DFT-r2SCAN gives tetragonal HfCs$_2$Cl$_4$Br$_2$ [I4/mmm] an ε(0) of 6.1.
DFT-PBEsol predicts that rhombohedral ZrBi$_2$BaO$_6$ [R$\bar{3}$] (under 4.5 GPa pressure) has an ε(0) of 47.9.
DFT-r2SCAN gives orthorhombic ZnCdMgSe$_3$ [Imm2] an ε(0) of 8.7.
DFT-PBEsol gives cubic Rb$_3$TeH [Pm$\bar{3}$m] an ε(0) of 11.9.
DFT-PBEsol predicts that monoclinic CuKH$_2$ [C2/m] (uniaxial strain ∥ [001]: +1%) has an ε(0) of 9.8.
DFT-r2SCAN gives cubic BaNaAs [F$\bar{4}$3m] an ε(0) of 10.3.
DFT-r2SCAN gives trigonal Mg$_2$SrP$_2$O$_8$ [P$\bar{3}$] an ε(0) of 7.0.
DFT-r2SCAN predicts that monoclinic Te$_3$SeO$_{12}$ [P2] has an ε(0) of 9.7.
DFT-PBEsol predicts that tetragonal GaAuSe$_2$ [P4$_2$/m] has an ε(0) of 7.1.
DFT-r2SCAN gives BaSr2Tl3S3Cl3 [Cm] (+1% biaxial strain in the (001) plane) an ε(0) of 10.4.
r2SCAN+D3(BJ) predicts that rhombohedral ZnCd$_2$MgSe$_4$ [R3m] has an ε(0) of 9.0.
DFT-r2SCAN gives tetragonal Sc$_2$MgSiN$_4$ [I$\bar{4}$2m] (in the MgGa$_2$SiN$_4$ lattice) an ε(0) of 9.6.
DFT-PBEsol gives SrSbPO6 [P312] an ε(0) of 9.8.
DFT-r2SCAN predicts that tetragonal Ga$_2$MgSiP$_4$ [I$\bar{4}$2m] (in the MgGa$_2$SiAs$_4$ lattice) has an ε(0) of 12.5.
DFT-PBEsol gives tetragonal LiCsI$_2$ [P4/nmm] (uniaxial strain ∥ [001]: -3%) an ε(0) of 8.0.
r2SCAN+D4 gives monoclinic AgCuB$_2$S$_2$Se$_2$ [C2] an ε(0) of 9.8.
DFT-PBEsol gives monoclinic Ba$_4$PI$_4$Br [C2/m] ((100) plane strained biaxially by +0.8%) an ε(0) of 9.6.
DFT-PBEsol gives monoclinic Zn$_5$CdSTe$_5$ [Cm] (remark: doubtful) an ε(0) of 11.3.
r2SCAN+D3(BJ) predicts that monoclinic TaInO$_4$ [C2/m] (uniaxial strain ∥ [010]: +1.5%) has an ε(0) of 16.3.
DFT-PBEsol predicts that tetragonal Al$_4$GaP$_5$ [I$\bar{4}$] ((110) plane strained biaxially by -0.5%) has an ε(0) of 10.9.
DFT-PBEsol predicts that tetragonal Al$_6$PAs$_3$Sb$_2$ [P$\bar{4}$m2] (remark: doubtful) has an ε(0) of 12.2.
DFT-PBEsol predicts that orthorhombic AlGa$_3$P$_2$As$_2$ [Pmm2] (under 1 GPa pressure) (remark: doubtful) has an ε(0) of 13.0.
DFT-PBEsol predicts that monoclinic BiSbV$_2$O$_8$ [P2] ((100) plane strained biaxially by +1.5%) has an ε(0) of 20.6.
DFT-PBEsol gives orthorhombic Li$_2$K$_2$TeSe [Pmc2$_1$] an ε(0) of 10.3.
DFT-PBEsol gives orthorhombic HfO$_2$ [Pca2$_1$] (applied [100]–[010] shear of +2.4%) an ε(0) of 22.4. Experiment gives HfO2 (orthorhombic ferroelectric, Pca21) a static permittivity of 30 (approximate value, polycrystalline film).
DFT-PBEsol gives rhombohedral H$_4$PbNCl$_3$ [R3] (under 4 GPa pressure) an ε(0) of 10.0.
DFT-PBEsol predicts that Cd2Mg2S3Se [Pmm2] has an ε(0) of 8.2.
DFT-PBEsol gives cubic PbZrBa$_2$O$_6$ [Fm$\bar{3}$m] (uniaxial strain ∥ [111]: +1%) an ε(0) of 52.8.
DFT-r2SCAN predicts that monoclinic ZrLi$_2$AgNaO$_4$ [Cm] has an ε(0) of 13.4.
r2SCAN+D4 gives rhombohedral Rb$_4$SeTe [R$\bar{3}$m] ((11$\bar{2}$0) plane strained biaxially by -3.6%) an ε(0) of 5.5.
DFT-PBEsol gives hexagonal AuRbI$_2$ [P6$_3$/mmc] an ε(0) of 4.0.
DFT-r2SCAN predicts that AgCu2PS4 [Pmn21] (+2.4% uniaxial strain along [010], other dimensions held) has an ε(0) of 9.8.